DFT results

1. SnGe (10-10) (#194), t$_{film}$ = 13.3 Å: GGA-PBEsol surface energy γ 0.39 J/m^2